Simulation summary

## InGaAl₄P₂As₄ (No. 8)
PBEsol results
formation energy per atom: -0.40 eV/atom